First-principles data

thortveitite-type In2Si2O7, substitutional Te impurity at the In site (Te(In)), 1 in every 10 substituted
functional: HSE06
remark: doubtful: a missing or small moment may come from starting with too little spin, or none
substitution energy: 4.92 eV

cinnabar-type HgSe, substitutional Sn impurity at the Hg site (Sn(Hg)), 1 in every 12 substituted
functional: GW (G0W0 from r2SCAN)
theoretical widest gap near the Fermi level: 0.835 eV
theoretical gap between filled and empty levels: 0.835 eV
experiment: undoped HgSe (F-43m): band gap = 0.0 eV (zero-gap material)

Co1 Ge4 Pt1 (11-20) [No. 166], 4.1 Å thick film
functional: r2SCAN+rVV10
surface energy: 1.24 J/m²

A-type Lu2O3 [P-3m1]
functional: HSE06
theoretical band gap: 5.47 eV
experiment: Lu2O3 (Ia-3): band gap = 5.5 eV

Co4 Cu5 [No. 139]
functional: PBEsol
formation energy: 0.14 eV per atom

Ba2 Li1 O6 Ru1 [No. 225], substitutional Cu impurity at the Li site (Cu(Li)), 1 in every 4 substituted
functional: r2SCAN
density of states within about 0.4 eV of the Fermi level: 0.380 states/eV per atom
spin polarisation near the Fermi level: 66.02 %
net spin moment of the cell: 6.642 μB
largest spin moment on one atom: 0.831 μB

Ni4 Sc3 Y1 (10-10) [No. 166], 3.8 Å thick film
functional: r2SCAN
work function: 2.65 eV

Al2 Mo1 O9 Sr3 [No. 164], neutral O monovacancy (V(O)) (next to 1 Al and 1 Mo), calculated in a cell of 45 atoms
functional: PBEsol+DMFT
largest lasting moment of a d shell in the paramagnet: 0.807 μB
largest instantaneous moment of a d shell: 1.649 μB